Calculated properties

Task: estimate the r2SCAN meta-GGA result for rhombohedral Sr-In compound Sr2In17 (R-3m, rhombohedral).
Answer: reflectance at 450 nm 79 %, reflectance at 550 nm 81 %, reflectance at 633 nm 81 % and reflectance at 650 nm 81 %

Q: What does r2SCAN meta-GGA give for monoclinic CaCuGe2O6 (C2/c, monoclinic)?
A: The electron m* at 2° relative to [10−1] is 4.3 m₀, the electron effective mass along the b axis is 7.3 m₀ and the electron m* at 21° relative to the a–b plane normal is 9.6 m₀.

Task: estimate the r2SCAN meta-GGA result for Ti2Ni2Rh2GaAl (P-4m2).
Answer: product of resistivity and electron mean free path along the least favourable axis 45.4 ×10⁻¹⁶ Ω m²

Task: estimate the r2SCAN meta-GGA result for Ruddlesden–Popper Ba3Sn2O7.
Answer: bulk modulus 125 GPa